{"formula": "interstitial N₂ molecule in amorphous In-Ga-Zn oxide (In:Ga:Zn = 2:1:1)", "case": "at a site beside a void where it rests at charge 0 as an N2 molecule, with N bonded to In at 2.51 Å, and N bonded to Zn at 2.38 Å, In at 2.62 Å, Fermi level at the conduction band minimum, against N2 gas", "xc": "HSE06 hybrid DFT", "remark": "a learned potential made the glass; not checked against measurements; without dispersion; one site in one model", "charged-state formation energy (q = 0) [eV]": 1.62}
{"formula": "RhAl", "sg": "Pm-3m", "case": "Fe migration by the vacancy mechanism, on Al's site, paired with a vacancy of Al", "xc": "optB86b-vdW on r2SCAN geometries", "remark": "not checked against measurements", "impurity–vacancy binding energy (positive if attractive) [eV]": -0.05}
{"formula": "fluorinated TiO₂ anatase (001) with on-top F at 4.7 per nm²", "case": "etch step *TiF + HF(g) → *TiF-F + H (on 1 O) (HF splitting its H-F bond), 1.28 nm² supercell", "xc": "r2SCAN+rVV10", "remark": "the saddle covers only a later part of the step", "zero-point energy correction to the activation barrier, relative to the adsorbed state [eV]": -0.06, "zero-point energy correction to the transition-state energy, relative to the separated reactants [eV]": -0.01}
{"formula": "amorphous In-Ga-Zn oxide (In:Ga:Zn = 4:2:3)", "case": "O atom (bonded to 3 In and 1 Zn; 3.03 Å from the defect) at an O vacancy with one H 2.2 Å away (charge -1; as H on metal; the missing O was bonded to 2 In and 2 Ga; the metals nearest to the vacant site are In at 1.5 Å, Zn at 1.7 Å, In at 2.3 Å, Ga at 2.8 Å and Ga at 3.7 Å)", "xc": "r2SCAN meta-GGA", "remark": "not checked against measurements; a learned potential made the glass; metals trap two of the electrons, and in HSE06 such forms are almost never as stable as charge +1; without the cell's charged background, about 0.2 eV higher per unit of positive charge; with the core hole its sign may differ", "initial-state O 1s binding energy relative to the average for oxygen in the defect-free film [eV]": -0.20, "initial-state O 1s core-level binding energy shift relative to the same atom in the defect-free structure [eV]": 0.14}
{"formula": "α-Al₂O₃", "case": "complex of hafnium replacing aluminum and zirconium replacing aluminum, charge +1, spin 1/2, about C3 symmetry, nucleus: O with 2 Al at 1.86 to 1.87 Å, 1 Hf at 2.13 Å and 1 Zr at 2.18 Å, 2.18 Å from the atom with the most spin, mean of 3 alike", "xc": "HSE06 hybrid DFT", "¹⁷O HFC principal value Aii (lowest in magnitude) [MHz]": -3.00, "intermediate-magnitude principal value of the ¹⁷O hyperfine tensor [MHz]": -3.49, "¹⁷O HFC principal value Aii (greatest in magnitude) [MHz]": -18.8, "core-polarization contribution to the ¹⁷O isotropic hyperfine coupling constant [MHz]": 2.89}
{"formula": "reaction Ir(C2H4)2(acac)(g) + 7 O3(g) → Ir(s) + 9 CO(g) + 15/2 H2(g) + 7 O2(g)", "case": "acac: acetylacetonate", "xc": "RPBE//rev-vdW-DF2", "remark": "this method missed its lab check, putting depositions too far uphill", "electronic energy change of the reaction, ΔE [eV]": -14.09, "free energy change of the reaction at 200 °C, 1 bar of each gas [eV]": -26.47, "free energy change of the reaction at 300 °C, 1 bar of each gas [eV]": -28.67, "free energy change of the reaction at 400 °C, 1 bar of each gas [eV]": -30.85}
{"formula": "cubic In₂O₃", "case": "complex of hafnium replacing indium and interstitial oxygen, charge -1, C1 symmetry, local vibrational mode: the 4th highest of 5, mostly of atoms other than the defect's O", "xc": "r2SCAN meta-GGA", "remark": "may lie within the host's longitudinal optical band", "squared amplitude of the normalized mass-weighted eigenvector on one O atom at a distance of 2.58 Å from the defect O": 0.18, "squared amplitude of the normalized mass-weighted eigenvector on one O atom at a distance of 2.46 Å from the defect O": 0.14, "fraction of the mode's kinetic energy localized on the defect's O atom": 0.08, "normalised kinetic energy distribution (KED) weight of the O atom contributing more to the mode out of 2 nearby": 0.08, "modal KE fraction (nearby O, lower value of 2)": 0.07, "squared amplitude of the normalized mass-weighted eigenvector on one O atom at a distance of 2.49 Å from the defect O": 0.06}
{"formula": "HF₂⁻-induced rupture of the Si–O linkage of Si(OH)F₂-OH in aqueous medium", "case": "3 additional explicit H₂O, etchant at 1 mol L⁻¹, associative reaction path", "xc": "ωB97M-V/SMD//B3LYP-D4", "remark": "this method missed its lab check", "relative Gibbs energy of the pre-reactive complex (25 °C, separated reactants as zero) [kJ/mol]": 0.8, "relative free energy ΔG of the adduct IM1 at 25 °C (separated reactants taken as zero) [kJ/mol]": -6.7, "G(TS2, 2 H transfers) − G(separated reactants) at 25 °C [kJ/mol]": 20.2, "ΔG(IM2) relative to isolated reactants (adduct, T = 25 °C) [kJ/mol]": 10.4, "free energy of adduct intermediate IM3 with respect to the isolated reactants at 25 °C [kJ/mol]": 10.6}
{"formula": "amorphous InGaZnO_x (In/Ga/Zn molar ratio 2/3/1)", "case": "O atom (bonded to 3 Ga at 1.87 to 1.98 Å), melt-quench model no. 5, without defects", "xc": "r2SCAN meta-GGA", "remark": "such values missed their lab check; a learned potential made the glass", "¹⁷O C_Q [MHz]": 3.95, "EFG asymmetry parameter η": 0.20}
{"formula": "zinc-blende AlAs", "sg": "F-43m", "case": "vacancy of As next to interstitial H, charge +2, atom: As with 4 Al at 2.40 to 2.50 Å, 4.0 Å from the defect", "xc": "r2SCAN meta-GGA", "net Bader charge on As in the ground state [e]": -1.98, "change in As Bader charge relative to the perfect crystal [e]": 0.01}
{"formula": "4H-SiC", "sg": "P63mc", "case": "Mg on Si's site next to interstitial C, 4H polytype, charge +1, spin 1/2, on the quasi-cubic site of Si, about Cs symmetry, nucleus: Si with 4 C at 1.87 to 1.88 Å, 2.52 Å from the atom with the most spin, mean of 2 alike", "xc": "DD-PBE0 on HSE06 geometries", "spin density integrated over the atom's Voronoi cell [electrons]": 0.024}
{"formula": "monoclinic HfO2", "sg": "P21/c", "case": "La on Hf's site next to Nb on Hf's site, charge -1, spin 1/2, about C1 symmetry, nucleus: O with 1 Nb at 2.04 Å and 2 Hf at 2.07 to 2.12 Å, 2.04 Å from the atom with the most spin", "xc": "HSE06 hybrid DFT", "remark": "the sign means little, as η is near 1", "¹⁷O quadrupolar coupling constant CQ [MHz]": 1.74, "EFG asymmetry parameter η": 0.98}
{"formula": "the reaction SiH3Cl* → SiH2Cl* + H* on Si-terminated tetragonal MoSi2(112) precovered with 4.0 PF3 per nm²", "case": "1.24 nm² cell", "xc": "harmonic transition-state theory on RPBE//rev-vdW-DF2", "remark": "the layer has a lower arrangement that the search missed; the search may have missed a lower arrangement of the layer", "log10 of the unblocked reaction probability per gas-surface encounter at 300 °C (no blocking by the layer)": -12.4}
{"formula": "a-In-Ga-O (cation ratio In:Ga = 1:2)", "case": "O atom (of a hydroxyl; neighbours In at 2.14 Å (which has 5 O), In at 2.30 Å (5 O), Ga at 2.34 Å (6 O); H at 0.998 Å; 1.0 Å from the defect) at interstitial H (charge -1; as a hydroxyl; nearest metals In at 2.5 Å, In at 2.5 Å, In at 2.5 Å, Ga at 2.9 Å and Ga at 3.1 Å)", "xc": "LAK on r2SCAN geometries", "remark": "such values missed their lab check; a learned potential made the glass; metals trap two of the electrons, and in HSE06 such forms are almost never as stable as charge +1; includes a lasting rearrangement of the glass; the sign means little, as η is near 1", "¹⁷O C_Q [MHz]": 4.14, "EFG asymmetry parameter η": 0.93}
{"formula": "hexagonal La₂O₃", "case": "zinc replacing lanthanum, charge +1, spin 1, about Cs symmetry, nucleus: La with 7 O at 2.34 to 2.77 Å, 2.76 Å from the atom with the most spin", "xc": "DD-PBE0 on HSE06 geometries", "remark": "a lower, rearranged state exists; the isotropic part lacks core polarization", "¹³⁹La isotropic hyperfine coupling constant [MHz]": -10.6, "anisotropic ¹³⁹La hyperfine coupling constant b (A∥ = a + 2b) [MHz]": 0.85}
{"formula": "reaction intermediate of IrCl(CO)₃(g) + Si₂Cl₆(g) → Ir(SiCl₃)(CO)₃(g) + SiCl₄(g)", "case": "S = 0, has the new Ir–Si bond and the Ir–Cl bond to be cleaved, lacks the other reacting bonds", "xc": "ωB97X-D3(BJ)", "scissile Ir–Cl bond distance [Å]": 2.43, "Mayer bond order of the reaction's scissile Ir–Cl bond": 0.72, "internuclear distance R(Si-Si) of the bond that undergoes scission [Å]": 3.43, "Mayer bond index of the scissile Si–Si bond": 0.06, "d(Ir–Si) for the bond formed by the reaction [Å]": 2.35, "Mayer bond order of the new Ir–Si bond made by the reaction": 0.75}
{"formula": "6L WS₂ with AbA-BcB-CaC-AbA-CaC-AbA stacking", "case": "site letters run upward through the stack, cations lowercase and anions uppercase", "xc": "HSE06 on r2SCAN+rVV10 geometries", "remark": "not checked against measurements", "Ev(Γ) vs. top-surface vacuum level [eV]": -5.541, "contribution of layer 1 from the bottom to the valence band maximum [%]": 1, "contribution of layer 2 from the bottom to the valence band maximum [%]": 8, "contribution of layer 3 from the bottom to the valence band maximum [%]": 25, "contribution of layer 4 from the bottom to the valence band maximum [%]": 38, "contribution of layer 5 from the bottom to the valence band maximum [%]": 23}
{"formula": "Cd-doped BP (F-43m, 6.7×10²⁰ cm⁻³, 1.56% of B sites substituted)", "case": "neutral dopants in a periodic supercell, undoped r2SCAN lattice parameters, without SOC", "xc": "HSE06 on r2SCAN geometries", "remark": "not checked against measurements; its carriers are neither clearly free nor bound", "ΔEC on doping (host-core aligned) [eV]": 0.033, "fraction of spectral weight preserved at the conduction band edge [%]": 96, "Cd contribution to the conduction band minimum [%]": 1.1}
{"formula": "Si", "case": "complex of a germanium substitutional and a tellurium substitutional, charge +1, spin 1/2, about C3v symmetry, nucleus: Si with 4 Si at 2.35 to 2.36 Å, 8.17 Å from the atom with the most spin, mean of 6 alike", "xc": "DD-PBE0 on HSE06 geometries", "remark": "probably depends on the cell's size; sensitive to the k-mesh", "spin density integrated over the atom's Voronoi cell [electrons]": 0.005}
{"formula": "interstitial H at the (11-21) twin boundary in WC-type TaN", "case": "one solute atom per 0.66 nm²", "xc": "RPBE", "remark": "not checked against measurements", "E_seg at the most stable site, relative to a bulk TaN interstitial site (negative = bound) [eV]": -0.18}
{"formula": "the reaction Rh(hfac)* → Rh(CF3C(O)CC(CF3)O)* + H* on Rh(100)", "case": "hfac: hexafluoroacetylacetonate", "xc": "rev-vdW-DF2", "remark": "the barrier may be far too high, as the path may not begin at the reactant's lowest pose", "stretched C-H bond length in the TS geometry (bond breaking) [Å]": 1.44, "ν‡ (magnitude of the imaginary frequency, fixed slab) [cm⁻¹]": 746, "net Bader charge of the adsorbate at the transition state [e]": -0.83, "ΔE_ZPE‡ for the forward reaction [eV]": -0.17}
{"formula": "vacant O site near the interface of orthorhombic-phase HfO₂(100) on amorphous SiO₂", "case": "1.8 Å inside o-HfO₂ from interface #1, site with 3 Hf neighbours", "xc": "HSE06 hybrid DFT", "remark": "one site in one model", "net spin magnetic moment in charge state +1 [μB]": 1, "shortest Hf···Hf separation across the vacancy, charge state +1 [Å]": 3.56, "max. Hirshfeld spin per atom (Hf, q = +1) [μB]": 0.29}
{"formula": "vacant O site near the boundary between SiO₂ and GaN(1-100)", "case": "a-SiO₂ side, 2.3 Å from interface 1, site with 2 Si nearest neighbors", "xc": "TASK", "remark": "one site in one model; a metastable level in HSE06; the same calculation in HSE06 missed its lab check", "energy of the +2/+1 transition level relative to the valence-band edge of GaN [eV]": 1.49, "energy of the +1/0 transition level relative to the valence-band edge of GaN [eV]": 0.95}
{"formula": "clean (111) surface of palladium", "case": "Si atom (bonded to 2 N and 2 C) of intact adsorbed SiMe2(NMe2)2, surface coverage 0.95 nm⁻²", "xc": "PBEsol ΔSCF on r2SCAN+rVV10 geometries", "remark": "its lab check passed, but had no case like this", "Si 2p3/2 core-level binding energy relative to EF (calibrated against one experimental peak) [eV]": 101.34}